Computed values

According to r2SCAN+rVV10, polar orthorhombic (Pca21) ZrO2 with Sc on 12.5% of the cation sites and Mo on 6.25% of the cation sites (zero stress, one Zr26Sc4Mo2O64 special quasirandom structure (SQS)) has a crystallographic density of 5.802 g/cm3 and an effective frequency of the polar phonons of 299 cm-1.